Calculations on [In(C2H3O3)(H2O)4]2+ (solvent: water) (octahedral, singlet, ligand bound by 1 alcohol OH and 1 carboxyl O, protonated at coordinated alcohol O; ligand, in any protonation state: glycolate) with ωB97M-V/SMD//B3LYP-D4 with no outer waters yield an In–O(carboxyl) Wiberg bond index of 0.42, a Wiberg bond order from In to the ligand's alcohol OH of 0.29, a minimum In–water Wiberg bond order of 0.31 and a max. WBI(In–OH2) of 0.33.

With ωB97M-V/SMD//B3LYP-D4 with no outer waters, we obtain for aqueous [In(C3H5O3)(H2O)4]²⁺ (octahedral, singlet, ligand bound by 1 alcohol OH and 1 carboxyl O, protonated at coordinated alcohol O; ligand, in any protonation state: L-lactate) an In–O(carboxyl) Wiberg bond index of 0.42, a Wiberg bond order from In to the ligand's alcohol OH of 0.30, a minimum In–water Wiberg bond order of 0.31 and a max. WBI(In–OH2) of 0.33.

With ωB97M-V/SMD//B3LYP-D4 with no outer waters, we obtain for [In(C2HO4)(H2O)6]2+ (solvent: water) (pentagonal bipyramidal, singlet, ligand bound by 1 carboxyl O, protonated at carboxyl O; ligand, in any protonation state: oxalate) an In–O(carboxyl) Wiberg bond index of 0.33, a minimum In–water Wiberg bond order of 0.26 and a max. WBI(In–OH2) of 0.34.